| compound | symmetry | case | method | remark | heat of formation [eV per atom] | experiment |
|---|---|---|---|---|---|---|
| MgZn2-type YbCd<sub>2</sub> | - | - | optPBE-vdW | doubtful: it includes the strain energy of another functional's geometry | -0.35 | - |
| W3ReSe7Te | No. 6 | - | HSE06+D3(BJ) | doubtful: it includes the strain energy of another functional's geometry | -0.42 | - |
| Rh5Pd | P4/mmm | - | DFT-HSE06 | doubtful: it includes the strain energy of another functional's geometry | 0.04 | - |
| NaBaBO3 | C2/m | - | DFT-PBEsol | - | -2.58 | - |
| Sr2Bi2O2Te3 | C2/m | - | DFT-r2SCAN | - | -1.54 | - |
| ScCl3 | R-3 | - | rev-vdW-DF2 | - | -2.33 | formation enthalpy -925 kJ/mol (298 K) |
| WAlO<sub>4</sub> | Cmmm | - | DFT (LDA) | doubtful: it includes the strain energy of another functional's geometry | -2.89 | - |
| SrAg3Al2 | P6/mmm | - | DFT (LDA) | doubtful: it includes the strain energy of another functional's geometry | -0.27 | - |
| Rb3TiCl6 | R-3 | - | DFT-HSE06 | - | -2.05 | - |
| La<sub>4</sub>PtPd<sub>3</sub> | Pmm2 | - | DFT-r2SCAN | - | -0.96 | - |
| Ni<sub>7</sub>GaAs<sub>2</sub> | I4/mmm | - | DFT-HSE06 | doubtful: it includes the strain energy of another functional's geometry | -0.29 | - |
| TiRhZn | P-3m1 | - | DFT-r2SCAN | - | -0.64 | - |
| NiAlNO | P4/nmm | - | GAM | doubtful: it includes the strain energy of another functional's geometry | -0.59 | - |
| HfZrCTe | P-3m1 | - | DFT-HSE06 | doubtful: it includes the strain energy of another functional's geometry | -1.03 | - |
| BaAgCuSb2 | P4/nmm | - | DFT-PBEsol | - | -0.53 | - |
| Hf<sub>2</sub>TiSe<sub>2</sub>Te<sub>4</sub> | C2/m | two-dimensional (2D) nanosheet, layer count 1 | DFT (LDA) | doubtful: it includes the strain energy of another functional's geometry | -0.85 | - |